DFT results

We ran DFT-PBEsol on zinc-blende gallium nitride (No. 216) and found that its energy relative to the wurtzite structure is 5.85 meV/atom.